First-principles data

Si(111), with one H on each top Si atom, etch step (*Si)GeH3 + HF(g) → *SiH + GeH3F(g) (HF breaking the last Ge-Si back bond), 1.15 nm² cell by RPBE//r²SCAN+rVV10 (remark: not checked against measurements) => adsorption energy before reaction (negative if bound) 0.01 eV, reaction energy (from the separated reactants to the separated products) -0.22 eV, reaction energy (from the separated reactants to the adsorbed products, before desorption) -0.16 eV, desorption energy of the gaseous product -0.06 eV
indium gallium oxide (amorphous, 1 In per 2 Ga), Ga atom (bonded to 4 O; 3.19 Å from the defect) at interstitial H (charge -1; as H on metal; nearest metals In at 1.8 Å, Ga at 1.9 Å, Ga at 3.2 Å, In at 3.3 Å and Ga at 3.7 Å) by LAK on r²SCAN geometries (remark: such values missed their lab check; a learned potential made the glass; usually not the lowest form at this charge) => quadrupole coupling C_Q of ⁷¹Ga 15.5 MHz
gas-phase reaction GaH2(SiMe3) → GaH + SiHMe3 by transition-state theory on ωB97M-V//PBE0-D3(BJ) (remark: not checked against measurements) => log10 of the high-pressure rate constant in s⁻¹ (200 °C) -2.9, log10 of the high-pressure rate constant in s⁻¹ (300 °C) -0.3, log10 of the high-pressure rate constant in s⁻¹ (400 °C) 1.6
Zr(NMe2)4 adsorbed on amorphous SiO2 with 4.1 OH per nm², coverage 0.69 per nm², reacted: ZrC8H26N4 (with H2 from the surface, on O) by HSE06-D3//r²SCAN+rVV10 (remark: the same calculation in r2SCAN+rVV10 missed its lab check; one small patch, and a learned potential made the glass; the surface is metastable, as it has a lower form; other products may be lower) => reactive adsorption energy from the gas (negative if exothermic) -3.57 eV
reaction cyclo[C(CH2CH3)(Si)CHCHCHCH]* → (EtCp)* + Si* on Ni-terminated δ-Ni2Si(100) (axes b < a < c) by harmonic transition-state theory on r²SCAN+rVV10//rev-vdW-DF2 (remark: the same calculation in rev-vdW-DF2 missed its lab check on barriers; the surface itself rearranges) => log10 of the backward rate constant in s⁻¹ (300 °C, per site at unit coverages) 7.5
isomerization of cyclic C5* to CCCCC* over Rh(111), ring-C5: a ring of bare carbon atoms by r²SCAN+rVV10//rev-vdW-DF2 (remark: the same calculation in rev-vdW-DF2 missed its lab check; the slab's lower magnetic state isn't used) => activation barrier from the adsorbed reactant 0.28 eV
β-Ga2O3 (C2/m) with Br on 5.56% of the O sites (3.2×10²¹ cm⁻³), periodic array of neutral dopants, site beside 3 Ga (1 of them tetrahedral), at the undoped r2SCAN lattice, no spin-orbit coupling by r2SCAN (remark: the same calculation in HSE06 missed its lab check; forms that distort the whole host were lower) => rise of the absorption edge (undoped host with as many electrons in rigid bands) 1.910 eV, optical effective mass (undoped host with as many electrons in rigid bands) 0.593 m_e, unscreened plasma energy (undoped host with as many electrons in rigid bands) 2.72 eV
gas-phase dissociative ionization e⁻ + GaMe2(OCH2CF3) → GaMe2⁺ + OCH2CF3 + 2 e⁻ by B2GP-PLYP-D3(BJ)//ωB97X-D3(BJ) (remark: not checked against measurements) => thermochemical threshold energy at 0 K 10.26 eV
H3O⁺-assisted Si–Ge bond oxidation by H2O2 in aqueous solution for the Si(GeH3)(OH)2-GeH3 cluster model of SiGe, multi-step oxidation pathway, 3 extra explicit waters, 1 mol L⁻¹ pre-associated etchant by ωB97M-V/C-PCM//B3LYP-D4 (remark: this method missed its lab check; the change with temperature is unreliable; ωB97M-V's barriers for Ge and SiGe are far above those from measured etch rates) => log10 of the Eyring rate per bond in s⁻¹ (80 °C, 1 mol/L of preassociated etchant) 1.0
Cu(111) (clean surface), reaction RuO4 → RuO3* + O* at a full inhibitor layer of butanethiol (bound by BuSH → C4H9S* + ½ H2; 6.1 per nm²), A = 1.48 nm² per cell by optB88-vdW//r²SCAN+rVV10 (remark: not checked against measurements; from a constrained structure, not a true saddle; includes a rearrangement of the surface; the inhibitors move aside, over an unknown barrier; the top may be a constrained point on the way into the layer) => transition-state energy (relative to the separated reactants) 0.53 eV, shift of the transition-state energy by the inhibitor (inhibited less uninhibited surface, each at its best site) 2.43 eV
As2Se3 (arsenic(III) selenide) (C2/m, no. 12), W_As defect, 4i lattice site, nearest-neighbour shell of 6 Se atoms, mean separation 2.68 Å by r²SCAN+rVV10 with HSE06 band edges (remark: this method missed its lab check on levels) => zero phonon line (electron capture at charge +3) 0.67 eV
the aqueous conversion of [NbO(H2PO4)(OH)2(H2O)2] (distorted octahedral, singlet, ligand bound by 1 phosphoryl O, protonated at phosphoryl O ×2) to [NbO(H2PO4)(OH)2(H2O)] (octahedral, singlet, ligand bound by 2 phosphoryl O, protonated at phosphoryl O ×2), balanced by liquid water; ligand, in any protonation state: phosphate by r²SCAN-D4/SMD//B3LYP-D4 with no outer waters (remark: not checked against measurements) => standard Gibbs energy change at 25 °C 15.1 kJ/mol
decomposition of surface-bound AlF3 to surface-bound AlF2 and fluorine adatom on W(110) by harmonic transition-state theory on r²SCAN+rVV10//rev-vdW-DF2 (remark: the same calculation in rev-vdW-DF2 missed its lab check on barriers) => log10 of the forward rate constant in s⁻¹ (200 °C) 6.3, log10 of the forward rate constant in s⁻¹ (300 °C) 7.5, log10 of the forward rate constant in s⁻¹ (400 °C) 8.2, log10 of the backward rate constant in s⁻¹ (300 °C, per site at unit coverages) 11.1, log10 of the reaction probability per collision from the gas (300 °C) 0.0
cubic diamond (carbon), V_C–Ge_C center, ground-state structure at each charge state q by DD-r²SCAN => transition level above valence band (-1/-2) 2.90 eV, pressure coefficient of the transition level's height above the valence band (-1/-2) 2 meV/GPa, pressure coefficient of the transition level's depth below the conduction band (-1/-2) 3 meV/GPa
N impurity replacing O at the 180° DW on (100) in the polar o-phase (Pca2_1) of Hf0.5Zr0.5O2, tetragonal pattern maintained, in-register polar layers, cation planes alternating along the c axis, defect charge -1, position (0.25, 0.75, 0.25) in nonpolar parent coordinates, O site with CN = 3, DW area per defect 51 Å² by LDA on r²SCAN+rVV10 geometries (remark: not checked against measurements; uncorrected for its images' field, which can attract the wall) => size of its energy difference between the two domains 0.027 eV
organosilicate glass (SiCOH) with 25% of the bridging O atoms replaced by CH2 (Si32C16O48H32 supercell), reaction Si-O + HCl → Si-Cl + H-O of one molecule with one Si-O bond, single typical site, bond length 1.62 Å, target Si coordination: 4 O, leaving O coordination: 2 Si, bond angle at O: 144°, evaluated for the reaction product by r²SCAN+rVV10 (remark: the glass is a bond-switching model; the attacked bond doesn't fully break) => Bader charge of the attacked Si 3.21 e, Bader charge of the leaving O -1.51 e, Bader charge of the molecule's Cl -0.76 e, Bader charge of the transferred H 0.68 e